Simulation summary

formula & symmetry & case & functional & result \\
\hline
alpha-P4S4 & C2/c & - & hybrid DFT (HSE06) & calculated band gap 2.89 eV \\
In26CdP26Se & F-43m & spin polarisation off & DFT (r2SCAN) & volume 25.9 Å³/atom \\
ZnSnAsP & I212121 & (101) surface & DFT (r2SCAN) & surface energy 0.71 J/m2 \\
Zr3HfO8 & P-1 & - & DFT (r2SCAN) & net moment 0.00 μB/atom \\